DFT results

Calculations on monoclinic WMoTeSSe2 [Pm] with r2SCAN+D3(BJ) yield an average volume per atom of 21.1 Å³/atom.